Simulation summary

r2SCAN+rVV10 predicts that the band of the rock of CH3 bonded to Si (mixed with the wag of SiH2 bonded to C and Si; the higher in wavenumber of 2 such; 2 modes per cell) at the reacting site before the step SiH2CH3* → SiH* + CH4(g) (at two bonded surface atoms (Si-SiH2CH3 and Si-H)) on Si(110) with adsorbed H covering the rest of the surface (1.3 nm² cell) has a harmonic freq. (intensity-weighted avg.) of 870 1/cm and a harmonic wavenumber after deuteration (H → D) of 677 1/cm.
PBEsol ΔSCF on r2SCAN+rVV10 geometries gives a Cl atom (in C3H7ClSi; bonded to Si; accepting an H bond from O) of the adsorbed product of the step O-Si(nPr)Cl2* + H → O-Si(nPr)Cl* + HCl (earlier: Si(nPr)Cl3 binds at O-H and loses Cl as HCl) on (101)-oriented α-cristobalite SiO2 with a single-silanol surface concentration of 4.9 × 10¹⁴ cm⁻² (coverage 0.61 per nm²) (remark: its lab check passed, but had no case like this; the product may have lower forms) an EB(Cl 2p3/2) (adsorbate-free surface E_vac = 0, calibrated to one experimental line) of 205.43 eV.
hybrid DFT (HSE06) gives Cl on O's site in amorphous InGaZnO4 (cooled at 270 K/ps) (at an O site originally bonded to Zn at 1.87 Å, Zn at 1.98 Å, In at 2.08 Å, In at 2.22 Å) (remark: a learned potential made the glass; not checked against measurements; one site in one model; includes a lasting rearrangement of the glass) an energy of the oxygen vacancy filling reaction with half a molecule of Cl2 (defect charge 0 unfilled and +1 filled, Fermi level at the conduction band minimum, negative if favoured) of -2.03 eV and an energy of the oxygen vacancy filling reaction with half a molecule of Cl2 (defect charge +2 unfilled and +1 filled, Fermi level at the conduction band minimum, negative if favoured) of -2.74 eV.
r2SCAN+rVV10 gives the reaction O-H* + MoO2Cl2 → O-MoO2Cl* + HCl at a full inhibitor layer of ethanol (bound by EtOH + OH* → C2H5O* + H2O; 5.9 per nm²), less one molecule per cell, on amorphous HfO2 with 6.7 OH per 100 Å² of surface (1.19 nm² cell) (remark: an unconfirmed saddle; one patch of a glass that a learned potential made) a QTAIM charge of the reacting O atom at the transition state of -1.16 e.
rev-vdW-DF2 predicts that the reaction Hacac* → acac* + H* on Ru(10-15) (Hacac: acetylacetone (enol), acac: acetylacetonate) (remark: this method missed its lab check) has an energy barrier for the surface reaction from the adsorbed initial state of 0.62 eV and a transition-state energy referenced to the vapor-phase reactant of -1.79 eV.
hybrid DFT (HSE06) gives an iron-on-silicon substitution in 4H-carborundum (P6_3mc) (in its lowest form at each charge) (remark: the spin is unsure; not checked against measurements) a trace of the relaxation volume tensor for q = +1, EF at the VBM of 2.1 Å³, an Ω_rel for q = +1 with EF at the conduction-band minimum of 2.5 Å³, a formation energy shift per percent of tensile biaxial (001) strain, q = +1, at EF = EV of -22 meV/% and a strain coefficient of the formation energy for uniaxial stress along [100], tension positive, charge state q = +1, EF = VBM of -9 meV/%.